Ra2La2Fe4O11 (space group Cmmm)
functional: r2SCAN+U shifted to the HSE06 gap
static index of refraction (electronic only): 2.21
optical permittivity ε_opt: 4.87
refractive index at a wavelength of 589 nm: 2.29
long-wavelength birefringence: 0.018
double refraction for 589 nm light: 0.022
Abbe number (νd): 18

RbCN3O6 (space group P21/c)
functional: r2SCAN shifted to the HSE06 gap
static index of refraction (electronic only): 1.79
optical permittivity ε_opt: 3.21
refractive index at a wavelength of 589 nm: 1.88
long-wavelength birefringence: 0.202
double refraction for 589 nm light: 0.235
Abbe number (νd): 11

RbBrCl (space group I4/mmm)
functional: r2SCAN+rVV10 shifted to the HSE06 gap
static index of refraction (electronic only): 1.93
optical permittivity ε_opt: 3.71
refractive index at a wavelength of 589 nm: 2.10
long-wavelength birefringence: 0.930
double refraction for 589 nm light: 1.290
absorption threshold for vertical transitions at α = 1 μm⁻¹: 3.32 eV

Fr2LiEuCl6 (space group Fm-3m)
functional: r2SCAN+rVV10 shifted to the HSE06 gap
static index of refraction (electronic only): 1.76
optical permittivity ε_opt: 3.11
refractive index at a wavelength of 589 nm: 1.86
absorption threshold for vertical transitions at α = 1 μm⁻¹: 2.38 eV
calculated offset of the absorption onset above the band gap: 0.08 eV
absorption threshold for vertical transitions at α = 10 μm⁻¹: 2.60 eV